r²SCAN predicts that the point defect v_O^{0} in HgTa2O6 (space group Pbcn) (O-rich chemical potentials) has a defect formation energy of 3.20 eV.